We ran r2SCAN meta-GGA on Ca8Ag2Ga (space group C2/m, no. 12) (remark: metallic, and in good metals electrons carry most of the heat) and found that its B/G is 2.42, its longitudinal acoustic velocity is 3.74 km s⁻¹, its speed of sound (transverse waves) is 1.93 km s⁻¹, its average sound velocity is 2.16 km s⁻¹, its Debye temperature TD is 203 K and its glass limit of κ_lat is 0.42 W/(m·K).

We ran r2SCAN meta-GGA on Sr3ScRhO6 (space group R-3c, no. 167) and found that its B/G is 1.78, its longitudinal acoustic velocity is 6.21 km s⁻¹, its speed of sound (transverse waves) is 3.52 km s⁻¹, its average sound velocity is 3.91 km s⁻¹, its Debye temperature TD is 489 K and its glass limit of κ_lat is 1.3 W/(m·K).